zinc hexafluorotitanate (ZnTiF$_{6}$) (Fm-3m) (under biaxial strain of +3% in the (001) plane, other dimensions fixed) was studied in HSE, where its calculated lowest direct band-gap energy E$_{dir}$ equals 6.695 eV.

Within r2SCAN+D3(BJ), Al$_{2}$PAs (R3m) is found to have a calculated lowest direct band-gap energy E$_{dir}$ of 2.631 eV.

Within LAK, NaCu3O2 (P-3m1) is found to have a calculated lowest direct band-gap energy E$_{dir}$ of 1.577 eV.

zinc(II) oxide (ZnO) (I4cm) (-1.5% (110) biaxial strain) was studied in DD-r2SCANH, where its calculated lowest direct band-gap energy E$_{dir}$ equals 3.316 eV. Measurements on unstrained ZnO (P63mc) find a band gap of 3.37 eV (300 K).

Cd3ZnS4 (P-4m2) was studied in evGW0@r2SCAN, where its calculated lowest direct band-gap energy E$_{dir}$ equals 2.412 eV.

Within B1WC, Ca2CuN2 (C2/m) is found to have a calculated lowest direct band-gap energy E$_{dir}$ of 1.410 eV.

In$_{5}$GaAs$_{6}$ (P31m) was studied in r2SCANh, where its calculated lowest direct band-gap energy E$_{dir}$ equals 0.582 eV.

Within HSE, SnMoS$_{3}$Te (P3m1) (remark: doubtful) is found to have a calculated lowest direct band-gap energy E$_{dir}$ of 1.332 eV.

MgCd$_{2}$Zn$_{2}$S$_{5}$ (Imm2) (-0.5% (001) biaxial strain) was studied in HSE, where its calculated lowest direct band-gap energy E$_{dir}$ equals 2.752 eV, its strain energy E$_{s}$ equals 0.234 meV/atom and its mean in-plane stress σ$_{∥}$ (positive = tensile) equals -0.336 GPa.

Within rev-vdW-DF2, 1T-hafnium disulphide (P-3m1) is found to have a calculated lowest direct band-gap energy E$_{dir}$ of 1.795 eV.

Within HISS, InGaAsSb (I2$_{1}$2$_{1}$2$_{1}$) is found to have a calculated lowest direct band-gap energy E$_{dir}$ of 0.575 eV.

Ga$_{3}$AlAs$_{2}$Sb$_{2}$ (Pmm2) was studied in mBEEF, where its calculated lowest direct band-gap energy E$_{dir}$ equals 0.406 eV.